Si2H6 on Si-terminated NiSi2(111)
functional: detailed balance with unit sticking on rev-vdW-DF2
remark: this method missed its lab check on binding energies
desorption rate constant at 200 °C, log10(k/s⁻¹): 11.8
desorption rate constant at 300 °C, log10(k/s⁻¹): 12.3
desorption rate constant at 400 °C, log10(k/s⁻¹): 12.6

Ru(0001) with a terrace Cl density of 6.0 per nm², etch step *RuOCl2 + *Cl → RuOCl3(g) (the Ru is an adatom, and takes Cl from the terrace), 1.01 nm² surface cell
functional: rev-vdW-DF2//r2SCAN+rVV10
remark: not checked against measurements; the open-shell product is less sure
effective barrier including desorption, defined as the largest rise from any state to a later state: 4.11 eV